Computed values

formula  space group  functional  calculated smallest direct gap [eV]  calculated fundamental gap including spin–orbit effects [eV]
triclinic C$_{12}$H$_{12}$Cl$_4$N$_2$Pt  No. 2  r2SCAN+rVV10  1.09  0.81